{"formula": "a Si dangling bond (backed by two Si and one O) near the interface of SiO2 on Si(001) (model 3)", "case": "0.7 Å into the Si from interface 2, total charge 0, reaction: Si-H + HF → Si-F + H2", "xc": "HSE06 hybrid DFT", "remark": "one path at one site in one model; an end point may not be fully relaxed; not checked against measurements", "E_rel of the initial state (ref. charge-neutral passivated site alone and free HF) [eV]": 0.24, "saddle-point energy measured from the neutral passivated site and a gas-phase HF molecule at infinite separation [eV]": 1.57, "total-energy change from separated reactants to separated products [eV]": -0.89}
{"formula": "the reaction (CH3)2NNH2* → N(CH3)2* + NH2* on Ru(0001) precovered with 2.5 acac per nm²", "case": "1.59 nm² cell, acac: acetylacetonate", "xc": "r2SCAN+rVV10//rev-vdW-DF2", "remark": "the same calculation in rev-vdW-DF2 missed its lab check on clean surfaces' barriers", "activation energy from the adsorbed reactant [eV]": 0.52}
{"formula": "bixbyite In2O3", "sg": "Ia-3", "case": "Be substitutional on In, charge 0, spin 1/2, on the In site with 6 O at a mean 2.19 Å, about C1 symmetry, nucleus: Be with 3 O at 1.60 to 1.66 Å, part of the defect, 2.99 Å from the atom with the most spin", "xc": "HSE06 hybrid DFT", "remark": "a lower, rearranged state exists", "isotropic hyperfine coupling constant for ⁹Be [MHz]": 0.47, "⁹Be anisotropic hyperfine parameter b (A∥ = a + 2b) [MHz]": -0.37, "⁹Be nuclear quadrupolar coupling constant C_Q [MHz]": 1.99, "η": 0.18, "atomic spin population (Voronoi partitioning) [electrons]": -0.003, "p contribution to the site's PAW-sphere spin magnetisation [electrons]": -0.001}
{"formula": "amorphous In-Ga oxide (In:Ga = 1:2)", "case": "O atom (bonded to 2 In and 1 Ga at 1.83 to 2.26 Å), defect-free, quenched sample 4", "xc": "LAK on r2SCAN geometries", "remark": "such values missed their lab check; a learned potential made the glass", "¹⁷O quadrupole coupling constant (C_Q) [MHz]": 5.91}